Formula; Space group; Method; Bulk modulus B [GPa]
K3H2F; I4/mmm; PBEsol; 19